HSE06 run on RbBiO3 (R-3) finished: computed band-gap energy = 2.54 eV
HSE06 run on K3Ba3NbO7 (R3) finished: computed band-gap energy = 4.69 eV
HSE06 run on SrTiSiO5 (P212121) finished: computed band-gap energy = 4.74 eV
r2SCAN run on Co16Al14SiB (Cmmm) finished: computed band-gap energy = 0.00 eV
PBE0 run on Tl11CuPa4F32 (Cm) finished: computed band-gap energy = 3.96 eV
r²SCAN+rVV10 run on CsAlTa4Te4 (P4/m) (remark: without spin-orbit coupling) finished: computed band-gap energy = 0.00 eV
HSE06 run on MgBe3Te4 (P63mc) finished: computed band-gap energy = 3.00 eV
PBEsol run on Ce6SiO12 (R-3) finished: computed band-gap energy = 0.00 eV
DD-r²SCANH with spin-orbit coupling run on Rb2Y3BO4N2 (R-3m) finished: computed band-gap energy = 5.40 eV
HSE06 run on Pb(CO3)2 (R-3) finished: computed band-gap energy = 2.84 eV
r2SCAN run on CaThPd6B (R3m) finished: computed band-gap energy = 0.00 eV
r2SCAN run on RbInW2O8 (C2/c) finished: computed band-gap energy = 3.60 eV